Calculated properties

crystal	method	calculated energy gap [eV]	experiment
B3 CaS	hybrid DFT (HSE06)	4.65	CaS (Fm-3m): band gap 4.41 eV